Calculated properties

zinc indium tin nitride ZnIn2SnN4 (I-42m, #121) by r2SCAN -> formation energy -0.1 eV/atom
Li2Pt intermetallic (Fm-3m, #225) by HSE06 -> formation energy -0.2 eV/atom